rVV10 predicts that hexagonal PbScSbBr2 (P-6m2, #187) has a ΔE_f of -0.51 eV atom⁻¹.